Computed values

Formula  Space group  Case  Method  Remark  Result
chalcopyrite CuBSe2  I-42d  ε = +3% along [110], all other strain components zero  GGA-PBEsol  without LO-TO splitting  ω_max(Γ) 574 1/cm
Cs2Rb2BeAsP  R3m  -  r2SCAN+D4  -  average volume per atom 39.6 Å³/atom
HfSnPtSe6  R3  at 4.5 GPa  r2SCAN+D3(BJ)  -  dilatation ΔV/V -10.14 %
Ag2CuGeTe4  I-42m  -  HSE  -  average volume per atom 29.5 Å³/atom
Y2C3N6  C2/m  under biaxial strain of -3% in the (001) plane  LDA  -  average volume per atom 11.5 Å³/atom
SrCaO2  R-3m  -  PET-OMAD-S (machine-learned potential)  -  shear modulus (VRH average) 64.12 GPa; Young's modulus (Voigt–Reuss–Hill average) 158.8 GPa; elastic stiffness coefficient c11 180.5 GPa; elastic stiffness coefficient c12 57.38 GPa; elastic stiffness coefficient c13 62.04 GPa; elastic stiffness coefficient c33 188.3 GPa
RbNa2TaSe4  I-42m  -  SCAN+rVV10  -  CBM effective mass 1.03 mₑ
TaPt2  Immm  at 6 GPa  HSEsol  -  density of states within about 0.2 eV of the Fermi energy 0.390 states/eV per atom; average Fermi velocity 7.937 10⁵ m/s